First-principles data

CdN₄Sc₂Si in #121, external pressure of 10 GPa / DFT-LDA / average volume per atom: 12.1 Å³/atom
Cl₃FPRb in #1, with the lattice vectors of RbAsCl₃F / DFT (PBEsol) / avg. NN distance rNN: 2.227 angstrom / average distance from the P site to its first coordination shell: 1.599 angstrom